DFT results

## Hf2ZrTaN4 (P3m1, No. 156)
DFT-PBEsol results
lowest optical phonon at the zone centre (negative if imaginary): 87.33 cm⁻¹
resistivity from phonons at 300 K (in the basal plane): 73.80 μΩ cm
resistivity from phonons at 300 K (along c): 11.52 μΩ cm
electron-phonon coupling constant λ: 0.443
electrons' mean free path at 300 K: 6.012 nm

## Ti3Cu3SiGe2 (P-62m, No. 189), on the lattice of Sc3Cu3SiGe2
DFT-HSE06 results
calculated band gap: 0.0 eV

## InAl6Sb7 (R3m)
PET-OMat-S+D3(BJ) (machine-learned potential) results
elastic constant C44: 23.22 GPa
Poisson's ratio (Hill average): 0.285
Vickers hardness (empirical estimate): 3.932 GPa
longitudinal speed of sound in a polycrystal: 4.401 km/s
transverse speed of sound in a polycrystal: 2.412 km/s
elastic Debye temperature: 257.9 K

## Mg2RuSn (P6_3/mmc, No. 194)
MACE-MPA-0 (machine-learned potential) results
bulk modulus: 76 GPa

## Tl3VSe4 (I-43m), +3% biaxial strain in the (111) plane
DFT (LDA) results
calculated smallest direct gap: 1.444 eV

## ZnCd4In2S8 (I-4m2, No. 119)
PET-OMAD-S (machine-learned potential) results
elastic Debye temperature: 233.9 K

## K2AgYI6 (R3)
DFT-r2SCAN results
remark: without LO-TO splitting
highest zone-center phonon: 153 cm-1

## CdSnGeO2Br2 (Cm, No. 8)
HLE17 results
calculated band gap: 3.1 eV

## MnVCo6Ga4 (C2/m)
PBEsol+DMFT results
largest lasting moment of a d shell in the paramagnet: 3.365 μB
largest instantaneous moment of a d shell: 3.559 μB

## Ba2Bi3 (Immm, No. 71)
DFT-HSE06 results
density of states within about 0.2 eV of the Fermi level: 0.353 states/eV per atom

## MgCd2HgSe4 (P3m1, No. 156), on the lattice of MgCd2HgS4
HISS+SOC results
calculated smallest direct gap: 1.714 eV

## BaCa5Si2O2 (Imm2)
DFT-PBEsol results
transverse speed of sound in a polycrystal: 3.029 km/s
elastic Debye temperature: 358.8 K